Calculations on Tl3AsSe4 (Pnma) with Boltzmann equation in r²SCAN yield a r2SCAN BTE mode-averaged phonon linewidth normalized by frequency at 300 K of 9.00 %.